Calculated properties

Task: estimate the r2SCAN result for Mg₂ZnN₂ (Ibca).
Answer: magnetization M 0.00 μB/atom

Task: estimate the r2SCAN result for Sc2AsTe (R-3m).
Answer: bulk modulus 79 GPa

Task: estimate the r²SCAN, with independent particles result for MnNi₄Ga₃ (R3̄m).
Answer: imaginary part of the film's refractive index at 193 nm 2.27, index of refraction of the film at 193 nm 1.97 and thickness giving an optical density (OD) of 3 at a wavelength of 193 nm 47 nm

Q: What does r²SCAN+rVV10 give for Na₅(BrO₃)₄F·2H₂O (I4)?
A: The volume per atom is 15.3 Å^3/atom.